Calculated properties

Q: What does PET-OMat-S (machine-learned potential) give for orthorhombic La₃YBi₃Sb in Amm2?
A: The transverse speed of sound in a polycrystal is 1.793 km/s and the elastic Debye temperature is 181.7 K.